Q: What does HSE06-D3(BJ)//r2SCAN+rVV10 give for a neutral C atom on Si's site in clean Si(001)-2×1, strained by +3.0% in its plane (simulation box cross-sectional area: 2.51 nm2) (remark: r2SCAN+rVV10 missed its lab check; a bare dimer is flat rather than buckled in some state; its electronic state is in doubt; on this stretched face a flat dimer may be lower)?
A: The segregation energy from the ninth atomic layer to the top atomic layer (negative if favourable) is -1.12 eV, the segregation energy from the ninth atomic layer to the second atomic layer (negative if favourable) is -0.48 eV, the segregation energy from the ninth atomic layer to the third atomic layer (between the dimer rows) (negative if favourable) is 0.46 eV, the segregation energy from the ninth atomic layer to the third atomic layer (under a dimer row) (negative if favourable) is -0.73 eV, the segregation energy from the ninth atomic layer to the fourth atomic layer (between the dimer rows) (negative if favourable) is 0.34 eV and the segregation energy from the ninth atomic layer to the fourth atomic layer (under a dimer row) (negative if favourable) is -0.93 eV.

Q: What does r2SCAN+rVV10 give for a neutral In atom on Ge's site in clean Ge(001)-2x1 with its in-plane lattice constant changed by −3.0% (slab model with a 1.20 nm² lateral cell) (remark: this method missed its lab check)?
A: The segregation energy from the ninth atomic layer to the top atomic layer (negative if favourable) is -1.10 eV, the segregation energy from the ninth atomic layer to the second atomic layer (negative if favourable) is -0.42 eV, the segregation energy from the ninth atomic layer to the third atomic layer (between the dimer rows) (negative if favourable) is -0.41 eV, the segregation energy from the ninth atomic layer to the fourth atomic layer (between the dimer rows) (negative if favourable) is -0.22 eV, the segregation energy from the ninth atomic layer to the fourth atomic layer (under a dimer row) (negative if favourable) is -0.04 eV and the segregation energy from the ninth atomic layer to the sixth atomic layer (negative if favourable) is -0.06 eV.

Q: What does rev-vdW-DF2//r2SCAN+rVV10 give for a neutral Te atom on Si's site in Br-terminated Si(001)-(2×1) (slab model with a 2.36 nm² lateral cell) (remark: r2SCAN+rVV10 missed its lab check)?
A: The segregation energy from the ninth atomic layer to the top atomic layer (negative if favourable) is -1.10 eV, the segregation energy from the ninth atomic layer to the second atomic layer (negative if favourable) is -0.40 eV, the segregation energy from the ninth atomic layer to the third atomic layer (between the dimer rows) (negative if favourable) is -0.04 eV, the segregation energy from the ninth atomic layer to the fourth atomic layer (between the dimer rows) (negative if favourable) is -0.14 eV, the segregation energy from the ninth atomic layer to the fourth atomic layer (under a dimer row) (negative if favourable) is 0.01 eV and the segregation energy from the ninth atomic layer to the sixth atomic layer (negative if favourable) is 0.02 eV.

Task: estimate the r2SCAN+rVV10 result for a neutral Sb atom on Si's site in clean Si(001)-2x1 with its in-plane lattice constant changed by −3.0% (slab model with a 2.22 nm² lateral cell) (remark: this method missed its lab check; may include the trapping of the dopant's carrier).
Answer: segregation energy from the ninth atomic layer to the top atomic layer (negative if favourable) -1.88 eV, segregation energy from the ninth atomic layer to the second atomic layer (negative if favourable) -0.61 eV, segregation energy from the ninth atomic layer to the third atomic layer (between the dimer rows) (negative if favourable) -0.32 eV, segregation energy from the ninth atomic layer to the third atomic layer (under a dimer row) (negative if favourable) -0.29 eV, segregation energy from the ninth atomic layer to the fourth atomic layer (between the dimer rows) (negative if favourable) -0.31 eV and segregation energy from the ninth atomic layer to the fourth atomic layer (under a dimer row) (negative if favourable) -0.19 eV

Q: What does RPBE//r2SCAN+rVV10 give for a neutral As atom on Si's site in clean Si(001)-2×1, strained by −1.5% in its plane (2.29 nm² cell) (remark: r2SCAN+rVV10 missed its lab check; a carrier lies partly on the slab's underside; may include the trapping of the dopant's carrier)?
A: The segregation energy from the ninth atomic layer to the top atomic layer (negative if favourable) is -1.25 eV, the segregation energy from the ninth atomic layer to the second atomic layer (negative if favourable) is -0.29 eV, the segregation energy from the ninth atomic layer to the third atomic layer (between the dimer rows) (negative if favourable) is -0.10 eV, the segregation energy from the ninth atomic layer to the third atomic layer (under a dimer row) (negative if favourable) is -0.27 eV, the segregation energy from the ninth atomic layer to the fourth atomic layer (between the dimer rows) (negative if favourable) is -0.13 eV and the segregation energy from the ninth atomic layer to the fourth atomic layer (under a dimer row) (negative if favourable) is -0.33 eV.